Simulation summary

## double perovskite barium indium tantalate (100), InTaO$_{4}$-terminated, with O beneath, from the bulk band edges
DFT-r2SCAN results
ionization energy: 6.2 eV

## Cs$_{2}$LiScCl$_{6}$ (R$\bar{3}$m), Cs vacancy, site 6c at 0 0 0.29
r2SCAN+rVV10 with HSE06 band edges results
remark: further charges may be stable
unpaired electrons (charge 0): 1
unpaired electrons (charge -1): 0.00

## SrAg$_{2}$SnSe$_{2}$S$_{2}$ (20$\bar{1}$) (C2), terminated by a half layer of Sr, with S beneath, from the bulk band edges
r2SCAN+rVV10 results
electron affinity: 3.1 eV

## CaTiN$_{2}$ (100) (Pmmn), CaTiN$_{2}$-terminated, with CaTiN$_{2}$ beneath
DFT-r2SCAN results
surface energy: 1.3 J/m2